amorphous Ga-Zn mixed oxide with a molar Ga-to-Zn ratio of 5:1, O atom (bonded to 2 Ga and 1 Zn at 1.82 to 2.01 Å), pristine structure from quench run 5 by r2SCAN meta-GGA (remark: such values missed their lab check; a learned potential made the glass) -> ¹⁷O quadrupolar coupling constant C_Q 5.35 MHz, electric field gradient asymmetry parameter 0.47
amorphous Ga2O3 (a-Ga2O3), O atom (bonded to 3 Ga at 1.82 to 1.96 Å), pristine structure from quench run 6 by r2SCAN meta-GGA (remark: such values missed their lab check; a learned potential made the glass) -> ¹⁷O quadrupolar coupling constant C_Q 4.59 MHz, electric field gradient asymmetry parameter 0.51